First-principles data

- palladium monotelluride (PdTe), thin film exposing the (11-20) face, thickness: approx. 10 Å: GGA-PBE a-axis length 5.732 Å, b lattice parameter 7.298 Å, mean distance to the closest neighbouring atom 2.736 Å, out-of-plane distance between the outermost atoms 8.452 Å
- SnSi5 (tin silicide) in P3m1, No. 156, (11-20) surface, H-terminated 8.0 Å slab: PBE0 electron affinity 3.0 eV
- indium(III) phosphide (InP) in P63/mmc, No. 194, (10-10) surface, thickness t = 10.1 Å: LDA computed energy gap 0.0 eV; vs measured: bulk InP (phase not stated): band gap = 1.34 eV (ion-implanted)
- Lu2CdS4 (lutetium cadmium sulfide) in I41/amd, No. 141, Tl_Cd center, 1 out of 4: MACE-MPA-0 (machine-learned potential) substitutional energy 1.0 eV